Formula; Symmetry; Method; Lowest q = 0 optical phonon frequency ν_opt (minus sign if imaginary) [1/cm]; one-third of the trace of the high-frequency dielectric tensor; Static refractive index n(0) averaged over directions; Signed birefringence (n_ε − n_ω)
LuSnSbO6; P312; DFT (PBEsol); 116.9; 4.169; 2.042; -0.120